Calculated properties

Mn4Ni6CuGe6 (Im-3m) was studied in r2SCAN, where its shear modulus equals 56 GPa and its elastic modulus (E) equals 147 GPa. rhombohedral LiBiO3 (lithium bismuthate) (#148) was studied in r2SCAN, where its shear modulus equals 20 GPa and its elastic modulus (E) equals 56 GPa. Within r2SCAN+rVV10, rhombohedral Cd2P2Se6 (cadmium phosphorus triselenide) (#148) is found to have a shear modulus of 16.2 GPa and an elastic modulus (E) of 40.7 GPa. Within PBEsol, cubic TaCr2 (#227) is found to have a shear modulus of 86 GPa and an elastic modulus (E) of 233 GPa. Within r2SCAN+U, orthorhombic Al2VO4 (#74) is found to have a shear modulus of 111 GPa and an elastic modulus (E) of 285 GPa. rhombohedral RbGaSe3 (#148) was studied in r2SCAN+rVV10, where its shear modulus equals 7 GPa and its elastic modulus (E) equals 19 GPa. CaSc4In2S8 (C2/m) was studied in r2SCAN+rVV10, where its shear modulus equals 25 GPa and its elastic modulus (E) equals 61 GPa. Nd3SmPa4O16 (P-4m2) was studied in r2SCAN, where its shear modulus equals 75 GPa and its elastic modulus (E) equals 200 GPa. Within r2SCAN, tetragonal Ni2Cu2Zn3 (#139) is found to have a shear modulus of 59 GPa and an elastic modulus (E) of 157 GPa. Within r2SCAN, tetragonal Lu2O2Te (#139) is found to have a shear modulus of 45 GPa and an elastic modulus (E) of 115 GPa. Within r2SCAN, triclinic CuAlMo2O8 (#2) is found to have a shear modulus of 18 GPa and an elastic modulus (E) of 43 GPa. Within r2SCAN, hexagonal NaHfS2 (#194) is found to have a shear modulus of 37 GPa and an elastic modulus (E) of 93 GPa.